Calculated properties

- magnesium cadmium copper oxide (MgCdCu₂O₄) [#6]: PBEsol mean atomic volume 12.4 A^3/atom
- intermetallic Mo₂Ru₃ [#166]: PBE mean atomic volume 14.7 A^3/atom
- MoGeO₄ [#119]: PET-OMAD-S (machine-learned potential) (remark: without LO-TO splitting) maximum zone-center phonon frequency (no LO-TO splitting) 698 cm⁻¹
- HfPbCSn [P3m1], on the lattice of GePbCSn: PBE density of states N(E) averaged over approximately E_F ± 0.2 eV 0.674 states/eV per atom
- antimony selenide, isolated sheet, constrained to the Sb₂S₃ lattice: HSE03 electron affinity χ 3.99 eV
- CsIF2 [R-3m]: PBE m_e* 0.99 m_0
- barium calcium tin oxide (BaCaSn₂O₆) [#123]: PBE formation energy from the elements -2.13 eV/atom
- MgCdS2 [R-3m], -2.4% uniaxial strain along [11-20], other dimensions held: PBE+D4 (remark: doubtful) m_e* 0.29 m_0
- Mn₄Co₄CN [#123]: PBE net spin moment 1.43 μB/atom
- GeSe, sheet, -1% biaxial strain in its plane: HSE06 (remark: doubtful) ionization potential 6.08 eV
- barium ruthenium tantalum oxide (Ba₂RuTaO₆) [#123], +3% (001) biaxial strain, out-of-plane dimension fixed: PBE net spin moment 0.13 μB/atom
- wurtzite GaAs [P63mc]: RPBE+D3 frequency of the lowest Γ-point optical mode (negative values denote imaginary frequencies) 52.75 cm⁻¹
- hafnium molybdenum nitride (Hf₂Mo₅N₇) [#12]: r2SCAN+SOC density of states N(E) averaged over approximately E_F ± 0.4 eV 0.456 states/eV per atom
- MoTiSe4, sheet, on the lattice of HfTiSe4: PBE net spin moment 0.12 μB/atom
- iron cobalt boride (FeCoB₂) [#11], biaxial ε_∥ = -3%, (100) plane: PBEsol density of states N(E) averaged over approximately E_F ± 0.2 eV 0.617 states/eV per atom, spin polarization P close to the Fermi level -66.21 %, largest single-site spin moment (m_max) 0.959 μB, E_strained − E_unstrained 22.69 meV per atom, half-trace of the in-plane stress tensor (compression negative) -16.30 GPa
- NaLaTi2O6 [Amm2], on the lattice of NaLaHf2O6: PBEsol m_e* 2.24 m_0